Q: What does HSE06 give for Cu4TeS3 [P3m1]?
A: The calculated E_gap is 0.00 eV.

Task: estimate the r2SCAN result for the (011) facet of monoclinic Ni3Ir2 [C2/m, No. 12].
Answer: surface formation energy 2.60 J/m²

Q: What does r²SCAN, against HSE06's band edges give for a Ge atom occupying a Se lattice site (GeSe) in triclinic ordered CuIn0.5Al0.5Se0.5S1.5 [P1, No. 1]?
A: The donor ionisation energy (EC − ED) is 1.79 eV, the energy of the defect's acceptor level (E_VBM = 0) is 1.30 eV and the ionisation energy of the defect's deepest level with respect to the closer band edge is 0.57 eV.

Task: estimate the r2SCAN result for cubic thallium iridate [Fd-3m, No. 227].
Answer: K0 188 GPa

Task: estimate the HSE06 result for rhombohedral Ag3BiSe3 [R3c, No. 161].
Answer: calculated direct gap Eg^dir 1.65 eV and bandgap calculated with spin–orbit coupling (SOC) 0.70 eV

Q: What does r2SCAN give for monoclinic CuAlOSe [P2_1/c, No. 14]?
A: The formation energy from the elements is -1.56 eV/atom.

Task: estimate the RPBE result for the (110) facet of cubic triiron silicide [Fm-3m, No. 225] (slab: large).
Answer: E_ads(O) from RPBE -0.64 eV

Task: estimate the r2SCAN result for a neutral Zn vacancy (VZn) in rhombohedral KZn4P3 [R-3m, No. 166] (Zn-rich chemical potentials).
Answer: defect formation energy 0.79 eV